Calculated properties

Ta₂Ge₂C [#164] by r2SCAN → net magnetization 0.00 μB/atom
Li5ScS4 [Pmmn] by r2SCAN → net magnetization 0.00 μB/atom
CaO2 [I4/mmm] by r2SCAN → net magnetization 0.00 μB/atom
Cu₂NiAlS₄ [#82] by r2SCAN → net magnetization 0.00 μB/atom
AgTaTeO₆ [#13] by r2SCAN → net magnetization 0.00 μB/atom
Sc₁₆SnSi₁₅O₅₆ [#167] by r2SCAN → net magnetization 0.00 μB/atom
ZrTc₄Ge₂ [#136] by r2SCAN → net magnetization 0.00 μB/atom
HfOs [#221] by r2SCAN → net magnetization 0.00 μB/atom
CsTh2Al4Si6 [P-3m1] by r2SCAN → net magnetization 0.00 μB/atom
Ni₂Pd₅ [#147] by r2SCAN → net magnetization 0.00 μB/atom
BiIF2 [P-3m1] by r2SCAN+rVV10 → net magnetization 0.00 μB/atom
Mg₃HgSn₄As₈ [#81] by r2SCANh → net magnetization 0.00 μB/atom